Crystal	Symmetry	Case	Theory	Remark	Surface energy [J/m²]
Ta5Sb4	I4/m	(001) surface, 5.3 Å film	HISS	doubtful: it includes the strain energy of another functional's geometry	1.71
orthorhombic Mg2NiGa3	#63	(010) facet, 12.7 Å thin film	DFT-r2SCAN	-	1.19
monoclinic Nb6Mo	#12	(100) facet, 15.3 Å thin film	SOGGA	doubtful: it includes the strain energy of another functional's geometry	2.71
tetragonal MnNi2Cu	#139	(100) facet, 5.4 Å thin film	DFT-r2SCAN	-	2.10
hexagonal ZrCu3	#194	(0001) facet, 10.4 Å thin film	MS0	doubtful: it includes the strain energy of another functional's geometry	1.82
Al6AsSb5	C2	(100) surface, 19.3 Å film	DFT (LDA)	doubtful: it includes the strain energy of another functional's geometry	0.70
hexagonal CaBSi	#187	(11-20) facet, 8.8 Å thin film	HISS	doubtful: it includes the strain energy of another functional's geometry	1.59
WPd4Au	Pmmm	(110) surface, 6.8 Å film	DFT-r2SCAN	-	1.65
cubic Mn2FeGe	#216	(110) facet, 4.0 Å thin film	DFT-HSE06	doubtful: it includes the strain energy of another functional's geometry	0.15
KAcSeTe	R3m	(11-20) surface, 7.0 Å film	SG4	doubtful: it includes the strain energy of another functional's geometry	0.59
tetragonal InAl8	#139	(001) facet, 4.0 Å thin film	DFT-r2SCAN	-	0.92
tetragonal V4AgS8	#119	(001) facet, 14.4 Å thin film	r²SCAN+D3(BJ)	doubtful: the reference from which the result counts may be unsound	-0.12
tetragonal RuPt2	#139	(001) facet, 17.5 Å thin film	WC	doubtful: it includes the strain energy of another functional's geometry	1.91
tetragonal ordered PbS0.6Se0.4	#139	(110) facet, 9.0 Å thin film	DFT-HSE06	-	0.24
tetragonal ScW	#129	(001) facet, 15.0 Å thin film	DFT-r2SCAN	-	0.80
cubic MnCu2Ga	#225	(110) facet, 8.3 Å thin film	DFT-PBEsol	-	1.59